With DFT-HSE06, we obtain for Cu4Ge2Se3S3 in No. 25 (Pmm2 chemical order, 50% hetero-pairs) (remark: doubtful: it includes the strain energy of another functional's geometry) an energy difference ΔE with respect to the Pmm2 arrangement having 56% dissimilar-atom pairs of 106.9 meV atom⁻¹.